Calculated properties

formula; space group; theory; atomic volume [A^3/atom]
Sr3CuFe2O8; Pmmm; r²SCAN; 12.0